Calculations on a neutral sulfur vacancy defect (Vac_S) (site 3 of 3) in ordered CdS0.75Se0.25 (Pm, No. 6) (32-atom cell, from the pure elements) with PBEsol yield an E_form of 2.77 eV.
Calculations on TiCo2Al2 (I4/mmm, No. 139) with HSE06 yield a density of states N(E) averaged over approximately EF ± 0.4 eV of 0.470 states/eV per atom, a spin polarization P close to the Fermi level of -15.39 % and a maximum atom-resolved spin moment of 1.815 μB.
With LDA, we obtain for a sheet of GaCl (C2/m) (3 layers) an ionization potential (IP) of 4.85 eV.
With r2SCAN, we obtain for ordered Si0.5Ge0.5C (P-4m2, No. 115) a calculated bandgap energy of 1.76 eV.
Calculations on ordered W0.5Mo0.5SSe (C2/m, No. 12) with rVV10 yield a frequency of the lowest Γ-point optical mode (negative values denote imaginary frequencies) of 18.89 cm-1.
With PBEsol, we obtain for Sc5Bi4Te (I4/m) an E_f of -0.84 eV atom⁻¹.
With PBEsol, we obtain for a substitutional selenium impurity at the bromine site (Se_Br) in CsBeBr3 (R3m, No. 160) (1 in 27) an energy of substitution of 2.66 eV.
With HSE06+D3(BJ), we obtain for a substitutional bismuth impurity at the zinc site (Bi_Zn) in ZnBr2 (P42/nmc, No. 137) (1 in 8) a calculated widest band gap in the vicinity of the Fermi level of 1.897 eV, a calculated energy of the lowest unoccupied state relative to the highest occupied state of 1.550 eV, a M_tot per cell of 1 μB and a maximum atom-resolved spin moment of 0.449 μB.
With PBEsol, we obtain for the (11-20) surface of Ir2Co5 (R-3m, No. 166) (5.2 Å film) a mean distance to the closest neighbouring atom of 2.355 Å, a slab thickness between the outermost nuclei of 3.724 Å and a separation of the closest pair of atoms of 2.308 Å.
Calculations on the (010) surface of ordered In0.8Ga0.2P0.8Sb0.2 (Imm2, No. 44) (4.2 Å film) with HISS+SOC yield an ionization potential (IP) of 5.14 eV.
Calculations on a neutral gold vacancy defect (Vac_Au) (8-fold site) in Au6Cu (P4/mmm, No. 123) (28-atom cell) with HSEsol yield a density of states N(E) averaged over approximately EF ± 0.4 eV of 0.228 states/eV per atom.
With r²SCAN+SOC, we obtain for Au4Ag2CdSn2 (Cm, No. 8) a density of states N(E) averaged over approximately EF ± 0.4 eV of 0.307 states/eV per atom.
With r²SCAN+D3(BJ)-ATM, we obtain for BaMgAl2Si (Imm2, No. 44) a density of states N(E) averaged over approximately EF ± 0.4 eV of 0.287 states/eV per atom.
Calculations on HfPtGe (Pnma) with HSE06 yield a calculated bandgap energy of 0.00 eV.
With HSE06, we obtain for a substitutional tantalum impurity at the zirconium site (Ta_Zr) in ZrWO4 (I41/amd, No. 141) (1 in 4) (remark: doubtful: the run may have ended in a false, metastable or unconverged electronic or spin state) a density of states N(E) averaged over approximately EF ± 0.4 eV of 0.341 states/eV per atom.
Calculations on a neutral indium vacancy defect (Vac_In) (site 3 of 4) in ScIn4GaN6 (Cm, No. 8) (36-atom cell) with PBEsol yield a M_tot per cell of 3 μB and a maximum atom-resolved spin moment of 0.600 μB.
Calculations on Y2CuAl3 (P63/mmc) with PBEsol (remark: without LO-TO splitting) yield a highest phonon wavenumber at q = 0 (without LO–TO splitting) of 373 cm-1.
With PET-OMat-S (machine-learned potential), we obtain for TiFeCuAl (F-43m, No. 216) a frequency of the lowest Γ-point optical mode (negative values denote imaginary frequencies) of 165.7 cm-1.
Calculations on Ta substituting for Ti (site 2 of 2) in Ti8GaC4 (C2/m) (1 in 16) with LDA yield a density of states N(E) averaged over approximately EF ± 0.4 eV of 0.613 states/eV per atom.
Calculations on a neutral nitrogen vacancy defect (Vac_N) (site 3 of 3) in PbN3Cl (P21/m, No. 11) (40-atom cell, from the pure elements) with mBEEF (remark: doubtful: it includes the strain energy of another functional's geometry) yield an E_form of -0.03 eV.
Calculations on Sc6Pd2GaSn3 (I4mm, No. 107) with r2SCAN yield a density of 6.127 g/cm³, a mean distance to the closest neighbouring atom of 2.931 Å, a lattice parameter a of 4.626 Å, a c-axis length of 23.01 Å, a mean nearest-neighbour (NN) distance of gallium for a coordination number of 14 of 3.210 Å and a mean nearest-neighbour (NN) distance of tin for a coordination number of 14 of 3.276 Å.
Calculations on Au6Sn2BiSb3 (Amm2, No. 38) with PET-OMAD-S (machine-learned potential) yield a highest phonon frequency at q = 0 for the cell used in the calculation of 142.6 cm-1 and an energy of mixing ΔE_mix (reference states: Au3SnSb2 and Au3SnBi2, both in space group I4/mmm) of 0.917 meV/atom.
Calculations on a neutral germanium vacancy defect (Vac_Ge) in Mg4Ag3Ge (R-3m, No. 166) (32-atom cell, from the pure elements) with LDA (remark: doubtful: it includes the strain energy of another functional's geometry) yield an E_form of 0.93 eV.
With PBEsol, we obtain for the (010) surface of Sc3GaN4 (C2/m) (4.7 Å film) an EA of 3.23 eV.